Computed values

In experiments on unstrained Al2O3 (phase not stated), the static permittivity is 9.5 (ceramic, at 1 MHz). PBEsol predicts that θ-Al2O3 in C2/m (-1% uniaxial strain along [010]) has a static dielectric constant of 9.

PBEsol predicts that Al2HfSc3C2 in P3m1, no. 156 has an elastic constant C33 of 200.9 GPa, an elastic constant C44 of 57.24 GPa, a Poisson's ratio (Hill average) of 0.233, a longitudinal speed of sound in a polycrystal of 6.320 km/s, a transverse speed of sound in a polycrystal of 3.730 km/s and an elastic Debye temperature of 479.2 K.

rVV10 gives Cu2ZnSnS4 (copper zinc tin sulphide) in P-42m, no. 111 ((001)-plane biaxial strain: -3.6%) a density of states within about 0.2 eV of the Fermi level of 0.101 states/eV per atom, an energy relative to the unstrained cell of 13.90 meV/atom and a mean in-plane stress, positive in tension of -3.031 GPa.

In the lab, BaTiO3 (tetragonal, P4mm) shows a smallest direct gap of 3.13 eV (single crystal, 298 K, from k^2 extrapolation, optical absorption edge). HSE06 predicts that rhombohedral barium metatitanate has a computed smallest direct gap of 4.132 eV.

MACE-MPA-0 (machine-learned potential) predicts that Cu2CaO3 in Pmmn, no. 59 has a formation energy of -1.5 eV/atom.

LDA predicts that Al3Sc2GaN6 in P3m1, no. 156 has a computed smallest direct gap of 1.396 eV.

r2SCAN+SOC predicts that Hg3Zn3Se2S4 in Cm, no. 8 (remark: doubtful: it includes the strain energy of another functional's geometry) has a formation energy of -0.6 eV/atom.

PBEsol predicts that Al2Cu3Ag2 in C2/m, no. 12 (-3% uniaxial deformation along [001], cell otherwise fixed) has a density of states within about 0.2 eV of the Fermi level of 0.262 states/eV per atom, an energy relative to the unstrained cell of 7.152 meV/atom and a uniaxial stress, positive in tension of -5.791 GPa.